CaC2-type lutetium dicarbide; r²SCAN+rVV10; highest plasma frequency of any direction 8.20 eV; difference between the highest and the lowest plasma frequency 1.24 eV
trigonal Ti₂In₁₂N (space group P3̄m1, trigonal); r²SCAN+rVV10; highest plasma frequency of any direction 7.06 eV; difference between the highest and the lowest plasma frequency 4.01 eV
monoclinic CoPdTe₄ (space group C2/m, monoclinic); r²SCAN+rVV10; highest plasma frequency of any direction 4.76 eV
hexagonal Ti₂InB₂ (space group P6̄m2, hexagonal); r²SCAN+rVV10; highest plasma frequency of any direction 4.26 eV; difference between the highest and the lowest plasma frequency 2.09 eV
hexagonal Ca₂Zn₂I (space group P6₃/mmc, hexagonal); r²SCAN+rVV10; highest plasma frequency of any direction 4.40 eV; difference between the highest and the lowest plasma frequency 3.68 eV
Na3Br (space group P4/nmm); r²SCAN+rVV10; highest plasma frequency of any direction 4.31 eV; ratio of the middle to the lowest plasma frequency 7.4
tetragonal LaCuBi₂ (space group I4/mmm, tetragonal); r²SCAN+rVV10; highest plasma frequency of any direction 5.41 eV; ratio of the middle to the lowest plasma frequency 2.5
rhombohedral K₃Au₄Zn₅ (space group R3m, rhombohedral); r²SCAN+rVV10; highest plasma frequency of any direction 4.21 eV; difference between the highest and the lowest plasma frequency 0.68 eV